DFT-HSE06 run on Zn3Hg2Se5 (C2, No. 5) finished: calculated band gap = 1.26 eV
DFT-r2SCAN run on YCu3 (Pmmn), no spin finished: calculated band gap = 0.00 eV
DFT-HSE06 run on BiNaSe2 (Fd-3m, No. 227) finished: calculated band gap = 2.04 eV
r2SCANh run on Re3AlO12 (R3c, No. 161) finished: calculated band gap = 5.48 eV